First-principles data

formula  space group  case  theory  remark  result
monoclinic Bi$_3$SeS$_3$(010)  P2$_1$/m, #11  9.6 Å slab  r2SCAN meta-GGA  -  density of states within about 0.2 eV of the Fermi energy 0.229 states/eV per atom
rhombohedral Zr$_3$NbC$_2$N$_2$(11$\bar{2}$0)  R$\bar{3}$m, #166  4.8 Å slab  r²SCAN+SOC  -  density of states within about 0.2 eV of the Fermi energy 0.411 states/eV per atom
Hf5Te4  I4/m  (101) surface, 7.0 Å film  GGA-PBEsol  -  density of states within about 0.2 eV of the Fermi energy 0.800 states/eV per atom
tetragonal MgFe$_4$Rh$_5$  P4/mmm, #123  -  HSE06 hybrid DFT  -  density of states within about 0.2 eV of the Fermi energy 0.213 states/eV per atom; DOS spin polarization near E$_F$ -27.64 %; largest local spin magnetic moment μ$_{spin}$ 3.699 μ_B
tetragonal Y$_5$Bi$_4$S(110)  I4/m, #87  20.4 Å slab  r2SCAN meta-GGA  -  density of states within about 0.2 eV of the Fermi energy 0.285 states/eV per atom
VGe2  I4/mmm  (100) surface, 9.7 Å film  r2SCAN meta-GGA  -  density of states within about 0.2 eV of the Fermi energy 0.592 states/eV per atom
BaRhAg2In4  R-3m  (11-20) surface, 11.5 Å film  BEEF-vdW  doubtful  density of states within about 0.2 eV of the Fermi energy 0.437 states/eV per atom
YAu3Ga2  C2/m  (100) surface, 7.6 Å film  GGA-PBEsol  -  density of states within about 0.2 eV of the Fermi energy 0.557 states/eV per atom
orthorhombic La$_2$GaAl$_5$(010)  Amm2, #38  16.5 Å slab  r2SCAN meta-GGA  doubtful  density of states within about 0.2 eV of the Fermi energy 0.454 states/eV per atom
hexagonal Ni$_5$Si  P$\bar{6}$2m, #189  -  r²SCAN+rVV10  -  density of states within about 0.2 eV of the Fermi energy 1.205 states/eV per atom
orthorhombic Zr$_3$CoGe$_2$(001)  Pnma, #62  15.6 Å slab  HSE06 hybrid DFT  -  density of states within about 0.2 eV of the Fermi energy 0.539 states/eV per atom
orthorhombic TiMo$_3$(010)  Cmmm, #65  11.2 Å slab  TASK  -  density of states within about 0.2 eV of the Fermi energy 0.904 states/eV per atom
HfTaSi  -  (001)-cut slab, film thickness ~7 Å, plane indexed on the ordered lattice, Nb replacing the outermost Hf atoms  HSE06 hybrid DFT  -  density of states within about 0.2 eV of the Fermi energy 0.307 states/eV per atom
Nb3Se4  P63/m  (0001) surface, 6.9 Å film  r2SCAN meta-GGA  -  density of states within about 0.2 eV of the Fermi energy 0.581 states/eV per atom
rhombohedral BaCu$_2$Al  R$\bar{3}$m, #166  -  r2SCAN meta-GGA  -  density of states within about 0.2 eV of the Fermi energy 0.479 states/eV per atom; average electron speed at the Fermi level 6.078 10⁵ m/s
Ti4W  P21/m  -  rev-vdW-DF2  -  density of states within about 0.2 eV of the Fermi energy 1.409 states/eV per atom
cubic hafnium dodecaboride(001)  Fm$\bar{3}$m, #225  3.7 Å slab  r2SCAN meta-GGA  -  density of states within about 0.2 eV of the Fermi energy 0.435 states/eV per atom
orthorhombic La$_3$Cu$_2$Sn$_2$(100)  Immm, #71  6.6 Å slab  r2SCAN meta-GGA  -  density of states within about 0.2 eV of the Fermi energy 0.926 states/eV per atom; largest local spin magnetic moment μ$_{spin}$ 0.382 μ_B
orthorhombic Pd$_3$Cu$_2$In(010)  Cmmm, #65  18.5 Å slab  HSE06 hybrid DFT  -  density of states within about 0.2 eV of the Fermi energy 0.221 states/eV per atom
hexagonal HfTaB$_4$(11$\bar{2}$0)  P6/mmm, #191  6.2 Å slab  HSE12s+SOC  -  density of states within about 0.2 eV of the Fermi energy 0.226 states/eV per atom
orthorhombic Ta$_2$Ti$_3$C$_5$(010)  Immm, #71  6.5 Å slab  r2SCAN meta-GGA  -  density of states within about 0.2 eV of the Fermi energy 0.275 states/eV per atom
orthorhombic SrCaGa$_2$(110)  Amm2, #38  9.1 Å slab  HSE06 hybrid DFT  -  density of states within about 0.2 eV of the Fermi energy 0.455 states/eV per atom
MgCdSSe  P4/mmm  (110) surface, 16.3 Å film  PBEsol+D3(BJ)  -  density of states within about 0.2 eV of the Fermi energy 0.085 states/eV per atom
AmP  Fm-3m  -  SCAN+rVV10  -  density of states within about 0.2 eV of the Fermi energy 1.596 states/eV per atom; average electron speed at the Fermi level 1.521 10⁵ m/s; DOS spin polarization near E$_F$ 99.99 %; largest local spin magnetic moment μ$_{spin}$ 6.195 μ_B
tetragonal TiNbO$_4$(110)  I4$_1$md, #109  7.1 Å slab  r2SCAN meta-GGA  -  density of states within about 0.2 eV of the Fermi energy 0.267 states/eV per atom
tetragonal Au$_4$Cu(101)  I4/mmm, #139  11.3 Å slab  r²SCAN+D4  -  density of states within about 0.2 eV of the Fermi energy 0.282 states/eV per atom
ScZrGe4  Amm2  -  mBEEF  -  density of states within about 0.2 eV of the Fermi energy 0.289 states/eV per atom
hexagonal Ti$_2$CSb(11$\bar{2}$0)  P6$_3$/mmc, #194  8.0 Å slab  DFT-LDA  doubtful  density of states within about 0.2 eV of the Fermi energy 0.621 states/eV per atom
MgAg$_2$Cu  -  (110)-cut slab, thickness: approx. 11 Å  GGA-PBEsol  -  density of states within about 0.2 eV of the Fermi energy 0.328 states/eV per atom
hexagonal PdSn(10$\bar{1}$0)  P6$_3$/mmc, #194  10.6 Å slab  HISS  -  density of states within about 0.2 eV of the Fermi energy 0.401 states/eV per atom
ThPb$_3$  -  (111)-cut slab, thickness: approx. 11 Å  optB86b-vdW  -  density of states within about 0.2 eV of the Fermi energy 0.815 states/eV per atom
tetragonal Hf$_2$Ti$_2$BiSb(100)  I4mm, #107  7.9 Å slab  r2SCAN meta-GGA  -  density of states within about 0.2 eV of the Fermi energy 1.108 states/eV per atom